DFT results

## a-In-Ga-O (cation ratio In:Ga = 1:5), Ga atom (bonded to 4 O; to 5 O without the defect; 3.89 Å from the defect) at an O vacancy holding two H (charge 0; as two H on metals; the missing O was bonded to 3 Ga; nearest metals Ga at 2.0 Å, Ga at 2.1 Å, Ga at 2.5 Å, Ga at 3.4 Å and In at 3.5 Å)
LAK on r2SCAN geometries results
remark: such values missed their lab check; a learned potential made the glass
quadrupole coupling C_Q of ⁷¹Ga: 27.8 MHz

## a-Ga-Zn-O (cation ratio Ga:Zn = 5:1), Ga atom (with a share of the trapped electrons; neighbours O at 1.84, 1.89 and 1.92 Å; nearest metal Ga at 2.45 Å; 1.56 Å from the defect) at an O vacancy (charge 0; the missing O was bonded to 2 Ga and 1 Zn; nearest metals Ga at 1.6 Å, Ga at 1.6 Å, Zn at 2.3 Å, Ga at 2.9 Å and Ga at 3.2 Å)
LAK on r2SCAN geometries results
remark: such values missed their lab check; a learned potential made the glass
quadrupole coupling C_Q of ⁷¹Ga: 21.5 MHz
field-gradient asymmetry η: 0.58

## amorphous Ga-Zn oxide (Ga:Zn = 1:1), Ga atom (bonded to 4 O; 2.97 Å from the defect) at an O vacancy (charge 0; the missing O was bonded to 1 Ga and 3 Zn; nearest metals Zn at 1.6 Å, Ga at 1.6 Å, Zn at 1.8 Å, Ga at 3.0 Å and Zn at 3.0 Å)
r2SCAN results
remark: such values missed their lab check; a learned potential made the glass
quadrupole coupling C_Q of ⁷¹Ga: 20.4 MHz
field-gradient asymmetry η: 0.29

## a-In-Ga-O (cation ratio In:Ga = 1:2), Ga atom (bonded to 5 O; 3.83 Å from the defect) at interstitial H (charge +1; as a hydroxyl; nearest metals Ga at 2.5 Å, In at 2.6 Å, Ga at 2.7 Å, Ga at 2.8 Å and In at 3.2 Å)
LAK on r2SCAN geometries results
remark: such values missed their lab check; a learned potential made the glass
quadrupole coupling C_Q of ⁷¹Ga: -12.9 MHz